Simulation summary

- strontium iron oxide (Sr<sub>2</sub>FeO<sub>3</sub>) (Immm, no. 71): hybrid DFT (HSE06) magnetic moment per atom 0.67 μB/atom
- Fe-Pd-Cu compound FePdCu<sub>2</sub> (P4mm, no. 99), uniaxially strained by +2% along [100]: PBEsol+SOC magnetic moment per atom 0.76 μB/atom
- Pd-Ni compound Pd<sub>2</sub>Ni (I4/mmm, no. 139), ε = +3% along [001], all other strain components zero: DFT (r2SCAN) magnetic moment per atom 0.54 μB/atom
- τ-MnAl (P4/mmm), +1% uniaxial strain along [100]: hybrid DFT (HSE06) magnetic moment per atom 1.84 μB/atom
- Au2MnGeSe4 (I-42m): DFT-PBEsol magnetic moment per atom 0.57 μB/atom
- MnFeO3 (R3): hybrid DFT (HSE06) magnetic moment per atom 0.80 μB/atom
- Mn-Co-Pt compound Mn<sub>9</sub>CoPt<sub>2</sub> (P-3m1, no. 164): HISS (remark: not the ground state; doubtful: the run may have ended in a false, metastable or unconverged electronic or spin state) magnetic moment per atom 0.92 μB/atom
- tantalum vanadium carbide (Ta<sub>2</sub>VC) (P6<sub>3</sub>/mmc, no. 194), cell parameters taken from Ta<sub>2</sub>AlC: HLE17 magnetic moment per atom 0.54 μB/atom
- Fe<sub>2</sub>Pb<sub>2</sub>OS<sub>2</sub>F<sub>2</sub> (I4/mmm, no. 139), 6 GPa: HISS magnetic moment per atom 0.89 μB/atom
- pyrochlore V<sub>2</sub>Lu<sub>2</sub>O<sub>7</sub>, ε = +2.4% along [110], all other strain components zero: DFT (r2SCAN) magnetic moment per atom 0.18 μB/atom; vs experimental value: unstrained V2Lu2O7 (pyrochlore, Fd-3m): saturation moment per atom 0.169 μB (4.2 K)
- FePt2Hg (P4/mmm), on the lattice of FePt2Zn: hybrid DFT (HSE06) magnetic moment per atom 1.02 μB/atom
- Rh-Ag-Cu compound Rh<sub>2</sub>AgCu<sub>3</sub> (P4/mmm, no. 123): DFT (r2SCAN) magnetic moment per atom 0.27 μB/atom
- HfTiFe4 (F-43m): DFT-PBEsol (remark: doubtful) magnetic moment per atom 0.94 μB/atom
- Heusler SnNi<sub>2</sub>V: DFT (LDA) magnetic moment per atom 0.09 μB/atom
- Pt-Ni-Li-Au compound Pt<sub>4</sub>Ni<sub>6</sub>LiAu (I4/mmm, no. 139), cell parameters taken from Pt<sub>4</sub>Pd<sub>6</sub>LiAu: vdW-DF magnetic moment per atom 0.42 μB/atom
- wolframite-type NiMoO4 (P2/c), +2% biaxial strain in the (010) plane: SCAN+rVV10 (remark: not the ground state) magnetic moment per atom 0.33 μB/atom